Computed values

According to r2SCAN meta-GGA, a sheet of WSSe (remark: doubtful) has an E_vac − E_CBM of 3.5 eV.
At the GGA-PBE level, a (101̄0) slab of wurtzite InN (t_film = 6.2 Å) shows a surface energy per unit area of 1.1 J/m2.
At the SCAN level, Ba1 O6 Sr1 Ti2 [Fm3̄m] (remark: doubtful: it includes the strain energy of another functional's geometry) shows a mixing energy relative to SrTiO₃ and BaTiO₃ in the I4/mcm structure of 8.267 meV atom⁻¹.
According to revPBE, a (010) slab of Cl4 Mn1 Na2 [Pbam] (t_film = 12.0 Å) has an E_vac − E_CBM of 3.2 eV.
According to GGA-PBEsol, B2 Ca3 N6 Zn3 [I4mm] has a mean density of states in a window of roughly ±0.4 eV centred on EF of 0.092 states/eV per atom.
At the PBEsol+D3(BJ) level, S substituting for Br in Cd2Cl3Br [P3m1] (1 in 4) shows a calculated largest energy gap near the Fermi level of 2.533 eV and a calculated ε(lowest unoccupied) − ε(highest occupied) of 0.000 eV.
According to rSCAN, O6 Sn1 Sr2 Ti1 [P4/mmm] (remark: doubtful) has a direction-averaged hole mass mh (harmonic mean) of 1.164 m_e.
At the r2SCAN meta-GGA level, Al1 C4 Si1 Ti6 [P6̄m2] shows a lattice parameter along the a axis of 3.070 angstrom and a lattice parameter c of 18.14 angstrom.